DFT results

PET-MAD-S 1.6 (machine-learned potential) predicts that BaAgBr6 (space group C2/m) has a lowest zone-center optical phonon frequency (negative if imaginary) of -60.40 cm⁻¹.

PBEsol gives Mg5Ag6Ga (space group Immm) a volume of 17.4 Å3/atom.

PBEsol gives Ni3Pd3Pt2 (space group No. 47) a density of 13.90 g/cm3, a mean nearest-neighbour distance of 2.609 Å, an a-axis length of 3.793 Å, a b-axis length of 3.794 Å, a lattice parameter c of 7.352 Å and an avg. NN distance at the Pt site (12 neighbors) of 2.656 Å.

r2SCAN predicts that ordered Zr0.75Ti0.25Se2 (space group No. 65) (under uniaxial strain of -1.5% in the [010] direction) has a volume of 25.5 Å3/atom.